GGA-PBEsol predicts that CaTiO₃ in the perovskite structure with 4 Na and 4 Nb substituting for Ca and Ti, respectively, per 8 f.u. (single SQS, zero stress, space group P1, pseudocubic axes with a ≤ b ≤ c) (remark: not checked against measurements) has a lattice constant a of 3.838 Å, a lattice constant b of 3.852 Å, a lattice constant c of 3.861 Å and a volume per formula unit of 57.07 Å³. r²SCAN predicts that Ag(Zr)-V(Zr) in rock-salt ZrN (Fm3̄m, #225) (lowest-energy structure on the migration pathway) (remark: a rival form or path lies close; not checked against measurements) has a relaxation volume of -1.0 Å³.